Computed values

HSE06 gives monoclinic Ba2BiSbO6 (+3% uniaxial strain along [100], other dimensions held) a calculated band gap of 2.64 eV.

r2SCAN+D3(BJ) gives PdAgCu (P3m1) an average volume per atom of 14.3 A^3/atom.

MACE-MPA-0 (machine-learned potential) gives LaZnAl3 (I-4m2) (remark: without LO-TO splitting) an ω_max(Γ) of 357 cm-1.

PET-OMAD-S+D3(BJ) (machine-learned potential) gives Zn3GaAlS6 (R3m) a ΔHf of -0.87 eV/atom.